With GW (G0W0@PBE), we obtain for GaScN2 (P3m1, no. 156) a calculated Eg (direct) of 3.024 eV.